Calculated properties

RPBE//rev-vdW-DF2 gives the ALD surface step RhCl(PF3)2* + H* → Rh(PF3)2* + HCl* on Rh(211) with 11.2 nm⁻² of preadsorbed H (lateral cell area: 1.78 nm²) (remark: the clean surface was searched harder than the layer; only an estimate, as no saddle converged; a reactant or product has no intact minimum; the clean surface's value is doubtful) an E_TS(covered) − E_TS(clean), both relative to the gas phase of 1.15 eV.